DFT results

crystal & case & functional & remark & quadrupole coupling C_Q of ¹⁷O [MHz] \\
\hline
underdense amorphous InGaZnO4 of density 5.53 g/cm³ & O atom (bonded to 1 In, 1 Ga and 1 Zn at 1.78 to 2.15 Å), undefected host, quenched structure no. 4 & r²SCAN with semicore states & such values missed their lab check; a learned potential made the glass & 5.35 \\